[r2SCAN+rVV10] CdOHCl [No. 186]: ρ = 4.65 g/cm3, ΔE vs. competing phases = -36 meV atom⁻¹, atomisation energy per atom = 3.29 eV per atom
[r²SCAN] Mg3SbN [Pm-3m]: ρ = 4.21 g/cm3
[r2SCAN+rVV10] La3SiCl3 [No. 221]: ρ = 4.39 g/cm3, ΔE vs. competing phases = 24 meV atom⁻¹, atomisation energy per atom = 5.03 eV per atom, DOS at E_F = 0.41 per eV per atom
[r²SCAN] L12 Ni3Mn [No. 221]: ρ = 8.59 g/cm3, ΔE vs. competing phases = -33 meV atom⁻¹, atomisation energy per atom = 4.50 eV per atom, DOS at E_F = 0.44 per eV per atom